Formula & System & Functional & Remark & Result \\
\hline
bare (0001) face of Ru & one impact of a neutral 25 eV Ar atom, incident along the normal, aimed at a point 0.1 Å from the middle of the widest gap between the top atoms, on a line that passes 1.46 Å from Ru at the top and 1.58 Å from Ru at the top, slab at 0 K & r2SCAN molecular dynamics & one trajectory, not a mean & maximum depth d_max of Ar below the topmost host atom (negative above it) -0.39 angstrom; nearest approach of the impinging particle to any ruthenium atom 1.72 angstrom; maximum Ru recoil energy in the slab 4.52 eV \\
graphite(0001) surface & one impact of a neutral 5 eV Ar atom, impact at 60° to the surface normal on a slab at 0 K, incoming line at perpendicular distances of 1.80 and 0.95 Å from two uppermost C atoms & r2SCAN molecular dynamics & one trajectory, not a mean & maximum depth d_max of Ar below the topmost host atom (negative above it) -2.26 angstrom; nearest approach of the impinging particle to any carbon atom 2.52 angstrom \\
(2×1)-reconstructed silicon (100) surface with one fluorine atom bonded to each dimer atom & one impact of a neutral 25 eV Ar atom, incident along the normal, aimed at a point 0.1 Å from the highest atom, which is F, on a line that passes 0.11 Å from F 1.5 Å above the top and 0.60 Å from Si at the top, slab at 0 K & r2SCAN molecular dynamics & one trajectory, not a mean & maximum depth d_max of Ar below the topmost host atom (negative above it) -1.36 angstrom; nearest approach of the impinging particle to any fluorine atom 1.52 angstrom; nearest approach of the impinging particle to any silicon atom 2.79 angstrom; maximum Si recoil energy in the slab 10.46 eV; maximum F recoil energy in the slab 11.11 eV \\